Li substituting for Pd in PrPd2Si2 (I4/mmm) (25% Li) was studied in DFT (PBEsol) (remark: not the ground state), where its maximum spin magnetic moment on a single atom equals 1.942 μB. a Ni$_8$SnAs$_2$(100) slab (No. 2) (8.2 Å thin film) was studied in DFT (PBEsol), where its electron work function equals 4.76 eV. Within DFT (r2SCAN), a Bi-for-Se substitution in rock-salt MgSe (No. 225) (1 out of 27) is found to have a ΔE$_{sub}$ of 4.25 eV. A (110)-cut slab of Sc$_2$HfGa (thickness ≈ 9 Å, indices referred to the ordered cell) was studied in vdW-DF3-opt2, where its electron work function equals 3.94 eV. Within DFT (r2SCAN), a Ga$_2$PSb(11$\bar{2}$0) slab (No. 156) (4.1 Å thin film) is found to have an EA of 3.75 eV. Within BLYP, an AlBN$_2$(010) slab (No. 7) (16.9 Å thin film) (remark: doubtful: it includes the strain energy of another functional's geometry) is found to have a surface formation energy of 2.03 J m-2. Ag$_2$CdSiS$_3$Te (No. 8) was studied in DFT (r2SCAN), where its lattice constant a equals 8.237 Å, its lattice parameter b equals 7.939 Å and its unit-cell parameter c equals 7.136 Å. Within DFT (r2SCAN), AgFeRh$_4$AlGa (No. 119) (remark: doubtful: it includes the strain energy of another functional's geometry) is found to have a mixing energy relative to AgFeRh$_4$Al$_2$ and AgFeRh$_4$Ga$_2$ in the P4/mmm structure of -0.902 meV/atom.